| compound | space group | theory | result |
|---|---|---|---|
| Zr6Ge2B | P-62m, hexagonal | r2SCAN | mean Bader charge (Zr) 0.98 e; mean Bader charge (Ge) -1.89 e; mean Bader charge (B) -2.08 e |
| Co3Y7 | P21, monoclinic | r2SCAN | mean Bader charge (Y) 1.04 e; mean Bader charge (Co) -2.43 e |
| RhNiAc4Br2 | P2/m, monoclinic | r2SCAN+rVV10 | mean Bader charge (Ac) 1.44 e; mean Bader charge (Ni) -1.89 e; mean Bader charge (Rh) -2.12 e; mean Bader charge (Br) -0.89 e |
| Sc2BaSb2 | I4/mmm, tetragonal | r2SCAN+rVV10 | mean Bader charge (Ba) 1.33 e; mean Bader charge (Sc) 1.32 e; mean Bader charge (Sb) -1.98 e |
| Cu9SbAs2S12 | I-42m | r2SCAN | mean Bader charge (Cu) 0.56 e; mean Bader charge (Sb) 1.46 e; mean Bader charge (As) 0.99 e; mean Bader charge (S) -0.71 e |
| Ti2Mo5 | R-3m | r2SCAN | mean Bader charge (Ti) 1.15 e; mean Bader charge (Mo) -0.46 e |
| Co5Ni3 | I-4m2 | r2SCAN | mean Bader charge (Co) 0.10 e; mean Bader charge (Ni) -0.17 e |
| KBH4 | R-3m | r2SCAN | mean Bader charge (K) 0.86 e; mean Bader charge (B) 1.80 e; mean Bader charge (H) -0.67 e |